{"compound": "(211)-oriented AuHgCd2 surface", "space_group": "I4/mmm", "method": "r2SCAN meta-GGA", "surface energy [J/m²]": 0.48}
{"compound": "Fe2CoNi", "space_group": "Pmmm", "system": "(104) surface", "method": "r2SCAN meta-GGA", "surface energy [J/m²]": 2.17}
{"compound": "HfSn2O4", "space_group": "P42/mbc", "system": "(110) surface", "method": "r2SCAN meta-GGA", "surface energy [J/m²]": 0.34}
{"compound": "(210)-oriented half-Heusler yttrium platinum antimonide surface", "method": "r2SCAN meta-GGA", "surface energy [J/m²]": 1.30}
{"compound": "(112)-oriented ordered Mg0.5Cd0.5I2 surface", "space_group": "I-4", "method": "r2SCAN meta-GGA", "surface energy [J/m²]": 0.14}
{"compound": "(011)-oriented Li2Sr3Ge3 surface", "space_group": "Cmcm", "method": "r2SCAN+rVV10", "surface energy [J/m²]": 0.83}
{"compound": "(111)-oriented HfTi2O6 surface", "space_group": "Pbcn", "method": "r2SCAN meta-GGA", "surface energy [J/m²]": 1.24}
{"compound": "(121)-oriented MgAlIrS4 surface", "space_group": "Imma", "method": "r2SCAN meta-GGA", "remark": "may be polar", "surface energy [J/m²]": 0.78}
{"compound": "(113)-oriented FeCoNi2 surface", "space_group": "P4_2/mmc", "method": "r2SCAN meta-GGA", "surface energy [J/m²]": 2.57}
{"compound": "(11-23)-oriented K2TaNbO6 surface", "space_group": "R3m", "method": "r2SCAN meta-GGA", "surface energy [J/m²]": 0.93}
{"compound": "Be4TeS3", "space_group": "I-42m", "system": "(110) surface", "method": "r2SCAN+rVV10", "surface energy [J/m²]": 0.69}
{"compound": "MgB2O4", "space_group": "I-4", "system": "(110) surface", "method": "r2SCAN meta-GGA", "remark": "may be polar", "surface energy [J/m²]": 1.89}
{"compound": "(310)-oriented manganese aluminum germanide surface", "space_group": "Imm2", "method": "r2SCAN meta-GGA", "surface energy [J/m²]": 1.11}
{"compound": "(110)-oriented Cu6ZnAl surface", "space_group": "Fm-3m", "method": "r2SCAN meta-GGA", "surface energy [J/m²]": 1.72}
{"compound": "(20-21)-oriented germanium monoselenide surface", "space_group": "P6_3mc", "method": "r2SCAN meta-GGA", "remark": "may be polar", "surface energy [J/m²]": 0.30}
{"compound": "(111)-oriented Gd2RhIrB4 surface", "space_group": "P2_1/m", "method": "r2SCAN+rVV10", "surface energy [J/m²]": 2.26}
{"compound": "(151)-oriented YPdSi2 surface", "space_group": "Cmcm", "method": "r2SCAN+rVV10", "surface energy [J/m²]": 1.52}
{"compound": "(110)-oriented scandium tellurate surface", "space_group": "P4_2/mnm", "method": "r2SCAN meta-GGA", "surface energy [J/m²]": 1.20}
{"compound": "Cu2HgSiTe4", "space_group": "I-4", "system": "(100) surface", "method": "r2SCAN meta-GGA", "surface energy [J/m²]": 0.41}
{"compound": "RbTeO3", "space_group": "C2/c", "system": "(11-2) surface", "method": "r2SCAN meta-GGA", "surface energy [J/m²]": 0.18}
{"compound": "(10-11)-oriented ZrNb8 surface", "space_group": "P-31m", "method": "r2SCAN meta-GGA", "surface energy [J/m²]": 2.26}
{"compound": "(100)-oriented MgCdZn2As4 surface", "space_group": "P2_1", "method": "r2SCAN meta-GGA", "surface energy [J/m²]": 0.58}
{"compound": "NbP2", "space_group": "C2/m", "system": "(001) surface", "method": "r2SCAN meta-GGA", "surface energy [J/m²]": 1.73}
{"compound": "Ni2Ge3O8", "space_group": "C2/m", "system": "(001) surface", "method": "r2SCAN+U", "surface energy [J/m²]": 0.56}
{"compound": "(001)-oriented Pt5AgP surface", "space_group": "P4/mmm", "method": "r2SCAN+rVV10", "surface energy [J/m²]": 1.57}
{"compound": "(0001)-oriented Sc3In3Te4I4 surface", "space_group": "R3m", "method": "r2SCAN+rVV10", "surface energy [J/m²]": 0.20}
{"compound": "(100)-oriented vanadium(V) oxide surface", "space_group": "P4", "method": "r2SCAN+rVV10", "surface energy [J/m²]": 0.88}
{"compound": "Ta3W4GeSi13", "space_group": "I4mm", "system": "(001) surface", "method": "r2SCAN+rVV10", "surface energy [J/m²]": 2.09}
{"compound": "(102)-oriented CdIn2SiP4 surface", "space_group": "I-42m", "method": "r2SCAN meta-GGA", "surface energy [J/m²]": 0.76}
{"compound": "(011)-oriented Bi8SiF6 surface", "space_group": "P1", "method": "r2SCAN meta-GGA", "surface energy [J/m²]": 0.13}
{"compound": "Ba2Pb", "space_group": "C2/m", "system": "(100) surface", "method": "r2SCAN meta-GGA", "surface energy [J/m²]": 0.39}
{"compound": "(11-21)-oriented TmNb3O6 surface", "space_group": "P6_322", "method": "r2SCAN meta-GGA", "remark": "may be polar", "surface energy [J/m²]": 2.03}